DFT-LDA run on CsGaPH (P3m1, #156) finished: effective mass of electrons = 0.14 m_e
r2SCAN meta-GGA run on Rb2Li2MgZnSe4 (C222) finished: effective mass of electrons = 0.25 m_e
OFR2 run on KGeO6I (P312) finished: effective mass of electrons = 0.61 m_e
r2SCAN meta-GGA run on CdMg2S2Se (Cmc2_1, #36) finished: effective mass of electrons = 0.24 m_e
r2SCAN meta-GGA run on YSi2TaO8 (I-4m2, #119) finished: effective mass of electrons = 2.10 m_e
r²SCAN+D3(BJ) run on In3GaTeSe3 (Pm, #6) (remark: doubtful) finished: effective mass of electrons = 0.27 m_e
HISS run on SnGe3Se2Te2 (Cm, #8) (remark: doubtful: it relaxed to a cell whose proportions differ from the given one's by over 8%) finished: effective mass of electrons = 0.20 m_e
DFT (PBEsol) run on FrScSe2 (P6_3/mmc, #194) finished: effective mass of electrons = 0.51 m_e
rMGGAC run on LaHgAsO (P4/nmm, #129) finished: effective mass of electrons = 0.27 m_e
MN12-L run on Sr4CdHgP2As2 (Pm, #6) finished: effective mass of electrons = 0.12 m_e
DFT (PBEsol) run on Ba2Y2AgAuSe2Te4 (Amm2, #38) finished: effective mass of electrons = 0.60 m_e
r2SCAN meta-GGA run on AgTlSnCl6 (P312, #149) finished: effective mass of electrons = 1.16 m_e
DFT-LDA run on Sr4N2HBr (R-3m, #166) finished: effective mass of electrons = 0.78 m_e
HLE16 run on Rb2NbSeCl5 (I4mm, #107) (remark: doubtful) finished: effective mass of electrons = 3.83 m_e
BEEF-vdW run on HfTi2Pt4P4 (I-42m, #121) finished: effective mass of electrons = 0.70 m_e
rVV10 run on CdSiS3 (R-3) finished: effective mass of electrons = 0.11 m_e